Simulation summary

compound	space group	case	method	remark	energy of H2S's fragments side by side in r2SCAN [eV]
BiMg₃Pd₂Rh₂	P4/nmm, tetragonal	(001) facet	r2SCAN	on (001), S next to Bi, H to Mg and Rh	-0.28
epsilon-NiIn	P6/mmm	(0001) surface	r2SCAN	on the Ni3In side of (0001), next to Ni	-2.40